When GaPF₆ in R3̄, no. 148 is calculated with r2SCAN, the enthalpy of formation is -2.56 eV atom⁻¹.
When the (101̄1) facet of ordered Zr₀.₇₅Ti₀.₂₅N in P3̄m1, no. 164 is calculated with r2SCAN, the work function φ is 3.19 eV.
We ran r2SCAN on the (312̄) facet of Cs₃Bi₂V₃O₁₂ in Cc, no. 9 and found that its surface formation energy is 0.38 J m-2.
We ran HSE06 on BaGa2O4 in P63 and found that its computed E_gap is 4.84 eV.
We ran r2SCAN on the (112) facet of Hf₄Zr₂Mo₂ON in I4/mmm, no. 139 and found that its surface formation energy is 2.40 J m-2.
When Ti5RhSb3 in P63/mcm is calculated with PBEsol, the cell volume per atom is 17.4 A^3/atom.
We ran phonons alone in PBEsol, with the spins held in order, at 300 K on MnFe₃Co₄ in Im3̄m, no. 229 and found that its phonon contribution to the electrical resistivity at 300 K is 4.06 μΩ cm and its electron MFP for e-ph scattering ℓe-ph(300 K) is 49.2 nm.
We ran r²SCAN+DMFT at 600 K with a fixed double counting, paramagnetic, from the conductivity under 0.5 eV on CrFe₂B₁₂ in Pnnm, no. 58 (double counting: fixed, bands: r2scan, kelvin: 600, wavelength: 5000) and found that its effective plasma frequency ωp from the DMFT optical spectral weight below 0.5 eV is 2.94 eV.
When W₃Se₂S₄ in P3̄m1, no. 164 is calculated with r²SCAN+D4, the net magnetization is 0.00 Bohr magnetons per atom.
We ran anisotropic Eliashberg theory in r²SCAN on LiMg₆B₂ in P6̄m2, no. 187 (spin-orbit: if heavy) and found that its anisotropic Eliashberg Tc with the r2SCAN functional (incl. SOC correction, if any) is 54.3 K.
We ran Boltzmann equation in PET-OMat, on a structure that the potential relaxed and DFT didn't on Ba₃CaCe₄P₈ in R3̄m, no. 166 (temperature: 300) and found that its average lattice thermal conductivity at 300 K from the Boltzmann transport equation with a machine-learned potential is 3.56 W/m·K, its highest principal lattice thermal conductivity at 300 K from the Peierls–Boltzmann equation with a machine-learned force field is 4.17 W/m·K, its phonon thermal conductivity κph in the direction where it is lowest, from the Boltzmann equation with an ML potential at 300 K is 3.25 W/m·K, its κL,max/κL,min at 300 K (MLIP, BTE) is 1.28, its directionally averaged lattice thermal conductivity κL of the isotopically pure crystal at 300 K from the phonon BTE with an ML potential is 3.57 W/m·K and its MLIP-predicted mean relative line width of the phonon modes at 300 K from the Peierls-Boltzmann equation is 1.73 %.
When Ce₂AuP₂O in P1̄, no. 2 is calculated with Boltzmann equation in r²SCAN, the proportion of κL due to wave-like phonon tunnelling at 300 K (Boltzmann equation, r2SCAN) is 3.84 % and the mean relative phonon linewidth at 300 K (BTE, r2SCAN) is 1.99 %.
We ran r²SCAN+U on MgFeTi₄O₁₀ in Amm2, no. 38 and found that its computed E_gap is 1.48 eV.
We ran r2SCAN on Rb₅SnP₃ in Pnma, no. 62 and found that its cell volume per atom is 36.8 A^3/atom.
When LuCuZnTe₃ in R3m, no. 160 is calculated with HSE06, the HSE06 minimum same-k energy spacing from the lowest conduction band to the next near the conduction band minimum (up to 5 eV) is 1.40 eV and the HSE06-calculated limited DOS effective mass of electrons is 1.49 m₀.
When Zn3Sn2P4Te in Cmc21 is calculated with r²SCAN+rVV10, the net magnetization is 0.00 Bohr magnetons per atom.